Computed values

Formula & Symmetry & System & Method & Shortest Sb–Se bond length, q = +3 [Å] & Antimony displacement from the lattice site in the +3 charge state [Å] & Shortest Sb–Se bond length, q = +2 [Å] & Antimony displacement from the lattice site in the +2 charge state [Å] & Shortest Sb–Se bond length, q = +1 [Å] & Antimony displacement from the lattice site in the +1 charge state [Å] \\
\hline
ordered Mg0.5Zn0.5Se & P-4m2, no. 115 & Sb substitutional on Mg (Sb_Mg), an ordered alloy & DD-RSH-CAM & 2.51 & 0.01 & 2.61 & 0.01 & 2.73 & 0.03 \\